Computed values

| crystal | case | method | remark | preferred charge state for a Fermi level at the valence band top of amorphous Al2O3 [e] | stable charge state with the Fermi level at the conduction band minimum of a-Al2O3 [e] |
|---|---|---|---|---|---|
| interstitial H near the interface of amorphous Al2O3 on amorphous SiO2 | 2.6 Å into the amorphous Al2O3 from interface 1, bonded to 1 O at charge +1, bonded to 2 Al at charge -1 | HISS | one site in one model; shallow levels aren't counted; its depth differs with its charge | 1 | -1 |